DFT results

crystal & system & theory & remark & molecular E$_{ads}$, negative for exothermic adsorption [eV] \\
\hline
amorphous HfO$_2$ film surface with an areal OH density of 6.7/nm² & HfCl4 adsorbed on a full inhibitor layer of p-toluidine (bound by toluidine + OH* → C7H8N* + H2O; 4.2 per nm²), less one molecule per cell,, 1.19 nm² supercell & rev-vdW-DF2//r2SCAN+rVV10 & not checked against measurements; includes a rearrangement of the surface; it binds more strongly between the inhibitors; one patch of a glass that a learned potential made & -0.46 \\